Simulation summary

CoSi₂ thermal ALD with alternating Co(CH₂CHCH₂)(CO)₃ and SiH₃Cl pulses, Co(CH₂CHCH₂)(CO)₃ first, on CoSi₂(110) with mixed Co–Si termination, doses: 10 Pa for 2 s then 100 Pa for 10 s, with 5 s purges by a mean-field microkinetic model on RPBE//rev-vdW-DF2 (worse than guessing on published processes) (remark: this model missed its lab check; the model has no sink for the precursor's carbon, so any that stays limits growth; saturation is unsure, as dense layers rebuild the surface; no growth of CoSi2; that may be false, as this functional puts deposition too far uphill) -> net per-cycle Co growth at 200 °C 0.00 atoms/nm², net per-cycle Si growth at 200 °C 0.00 atoms/nm², net per-cycle Co growth at 300 °C 0.00 atoms/nm², net per-cycle Si growth at 300 °C 0.00 atoms/nm², net per-cycle Co growth at 400 °C 0.00 atoms/nm², net per-cycle Si growth at 400 °C 0.0083 atoms/nm²